Task: estimate the r²SCAN+D3(BJ) result for PbCaO2 [P-6m2].
Answer: formation enthalpy -2.03 eV/atom

Measurements on NbN (phase not stated) find a formation enthalpy of -56.2 kcal/mol (298 K).
Q: What does PBE give for NbN [Fm-3m]?
A: The formation enthalpy is -1.00 eV/atom.

Task: estimate the MACE-MPA-0 (machine-learned potential) result for cubic ReRu [Pm-3m].
Answer: formation enthalpy 0.55 eV/atom

Q: What does r²SCAN+rVV10 give for tetragonal AgIn [P4/mmm] (starting from the P4/mmm structure) (remark: doubtful: it includes the strain energy of another functional's geometry)?
A: The formation enthalpy is 0.01 eV/atom.

Task: estimate the PET-MAD-S 1.6 (machine-learned potential) result for tetragonal Sn2NS [P4/mmm].
Answer: formation enthalpy 0.42 eV/atom

Task: estimate the revPBE result for Ta6BSi2 [P-62m] (remark: doubtful: it includes the strain energy of another functional's geometry).
Answer: formation enthalpy -0.44 eV/atom

Task: estimate the PBE+D3(BJ) result for trigonal W4S7Te [P3m1].
Answer: formation enthalpy -0.81 eV/atom

Q: What does PBE give for orthorhombic Nb3V2N5 [Amm2] (remark: doubtful: it includes the strain energy of another functional's geometry)?
A: The formation enthalpy is -1.30 eV/atom.